First-principles data

Q: What does a mean-field microkinetic model on r²SCAN+rVV10//rev-vdW-DF2 (worse than guessing on published processes) give for Ir growth on the Ir(211) surface by thermal ALD with CpIr(CO)2/O₃/H₂ cycles (doses: 10 Pa for 2 s then 100 Pa for 10 s then 100 Pa for 10 s, with 5 s purges) (remark: this model missed its lab check; every site acts as a step edge in the model; the precursor already loosens a ligand as it lands; the model has no sink for the precursor's carbon, so any that stays limits growth; the window has gaps)?
A: The ALD window lower temperature limit, 50–400 °C scan is 50 °C.

Q: What does a mean-field microkinetic model on optB88-vdW//rev-vdW-DF2 (worse than guessing on published processes) give for thermally activated atomic layer deposition of Ru on ruthenium (0001) from Ru(C₆H₆)(η⁴-1,3-cyclohexadiene), O₂ and CH₃OH dosed in that order (doses: 10 Pa for 2 s then 100 Pa for 10 s then 100 Pa for 10 s, with 5 s purges, chd: 1,3-cyclohexadiene) (remark: this model missed its lab check; the model has no sink for the precursor's carbon, so any that stays limits growth)?
A: The ALD window lower temperature limit, 50–400 °C scan is 175 °C.